Calculated properties

Ge dangling bond (backed by three Ge) with added F near the interface of GeO2 on Ge(001) (model 2), at a depth of 2.3 Å in the Ge from interface 1 by HISS (remark: one site in one model; shallow levels aren't counted; a lower structure may be missing) -> stable charge across the gap of Ge 0.00 e